At the r2SCAN+rVV10 level, PbCuCmSe3 (Cmcm) shows a sizes of spin moments (with spin-orbit coupling, Cm) of 6.54 μB.
At the DFT-r2SCAN level, Hf2FeNi9 (P4/mmm) shows a sizes of spin moments (with spin-orbit coupling, Fe) of 3.32 μB and a net spin moment (with spin-orbit coupling) of 5.42 μB per formula unit.
According to DFT-r2SCAN, Co$_{13}$Pt$_3$ (#187) has a sizes of spin moments (with spin-orbit coupling, Pt) of 0.37 μB and a net spin moment (with spin-orbit coupling) of 25.37 μB per formula unit.
At the DFT-r2SCAN level, TiTaCo$_2$Ir$_2$Zn$_2$ (#115) shows a sizes of spin moments (with spin-orbit coupling, Co) of 1.36 μB.
According to r2SCAN+U, Rb2Ni2TeO6 (C2/m) has a sizes of spin moments (with spin-orbit coupling, Ni) of 1.70 μB.
According to r2SCAN+U, CaPuO$_2$Br (#11) has a sizes of spin moments (with spin-orbit coupling, Pu) of 4.03 μB.
According to DFT-r2SCAN, Sr$_2$NpO$_4$ (#55) has a sizes of spin moments (with spin-orbit coupling, Np) of 2.43 μB and a net spin moment (with spin-orbit coupling) of 2.86 μB per formula unit.
According to DFT-r2SCAN, CoIr (#12) has a sizes of spin moments (with spin-orbit coupling, Co) of 1.88 μB and a sizes of spin moments (with spin-orbit coupling, Ir) of 0.22 μB.
At the DFT-r2SCAN level, Gd$_2$HgO$_4$ (#12) shows a sizes of spin moments (with spin-orbit coupling, Gd) of 6.81 μB.
According to DFT-r2SCAN, Y$_2$VPt$_9$ (#123) has a sizes of spin moments (with spin-orbit coupling, V) of 1.33 μB.
At the r2SCAN+rVV10 level, Rb$_2$TlPuCl$_6$ (#14) shows a sizes of spin moments (with spin-orbit coupling, Pu) of 4.53 μB and a net spin moment (with spin-orbit coupling) of 4.85 μB per formula unit.
According to DFT-r2SCAN, MgZrCoIr (#216) has a sizes of spin moments (with spin-orbit coupling, Co) of 1.34 μB.
At the r2SCAN+rVV10 level, PdCrTe$_4$ (#12) shows a sizes of spin moments (with spin-orbit coupling, Cr) of 2.99 μB.
At the DFT-r2SCAN level, Hf$_3$Fe$_8$In (#160) shows a sizes of spin moments (with spin-orbit coupling, Hf) of 0.58 μB, a sizes of spin moments (with spin-orbit coupling, Fe) of 2.45 μB and a net spin moment (with spin-orbit coupling) of 15.45 μB per formula unit.
At the DFT-r2SCAN level, Na$_2$SrIrO$_4$ (#119) shows a sizes of spin moments (with spin-orbit coupling, Ir) of 1.10 μB and a sizes of spin moments (with spin-orbit coupling, O) of 0.26 μB.
At the r2SCAN+U level, K$_2$LaPuO$_6$ (#225) shows a sizes of spin moments (with spin-orbit coupling, Pu) of 1.15 μB.
At the r2SCAN+rVV10 level, NaUI4 (C2/m) shows a sizes of spin moments (with spin-orbit coupling, U) of 2.72 μB and a net spin moment (with spin-orbit coupling) of 2.90 μB per formula unit.
According to DFT-r2SCAN, Cs$_2$Mg$_3$NpF$_{12}$ (#166) has a sizes of spin moments (with spin-orbit coupling, Np) of 2.46 μB.
According to r2SCAN+U, Na$_2$GaPuBr$_6$ (#146) has a sizes of spin moments (with spin-orbit coupling, Pu) of 4.65 μB and a net spin moment (with spin-orbit coupling) of 4.86 μB per formula unit.
At the r2SCAN+U level, Bi2V3(PO4)6 (P1) shows a sizes of spin moments (with spin-orbit coupling, V) of 0.80 μB and a net spin moment (with spin-orbit coupling) of 3.00 μB per formula unit.
At the r2SCAN+U level, Yb$_2$CoIrO$_6$ (#12) shows a sizes of spin moments (with spin-orbit coupling, Yb) of 0.66 μB, a sizes of spin moments (with spin-orbit coupling, Co) of 2.49 μB, a sizes of spin moments (with spin-orbit coupling, Ir) of 0.49 μB and a net spin moment (with spin-orbit coupling) of 0.40 μB per formula unit.
At the r2SCAN+rVV10 level, LaScTe$_2$ (#160) shows a sizes of spin moments (with spin-orbit coupling, Sc) of 0.15 μB.
According to DFT-r2SCAN, U$_2$PtCu$_3$Si$_4$ (#115) has a sizes of spin moments (with spin-orbit coupling, U) of 2.17 μB.
According to r2SCAN+rVV10, C$_{10}$H$_8$N$_4$O$_{14}$SYb$_2$ (#15) has a sizes of spin moments (with spin-orbit coupling, Yb) of 0.86 μB and a net spin moment (with spin-orbit coupling) of 1.83 μB per formula unit.